1. α-cristobalite SiO₂ (101) with a trimethylsiloxy grafting density of 2.4 nm⁻² and a surface OH density of 2.4 nm⁻², surface C atom (bonded to 3 H, and to Cl of the adsorbate; 1.3 Å below the adsorbate-free surface's top heavy atom) beside reacted Cl2 (split into CH3Cl (with CH3 from the slab, with no bond to the surface) and Cl (on Si)), adsorption density 0.61 nm⁻²: r2SCAN ΔSCF on r2SCAN+rVV10 geometries (remark: its lab check passed, but had no case like this; one of several forms of this termination; other products may be lower) core-level C 1s binding energy (from the vacuum level of the adsorbate-free surface, calibrated to one measured line) 290.99 eV